Computed values

the Mg3Ga (111) surface [Pm-3m] was studied in the study of adsorption in HSE06+D4 (starting from r²SCAN's structures), where its adsorption energy of Cl by HSE06+D4 equals -2.11 eV.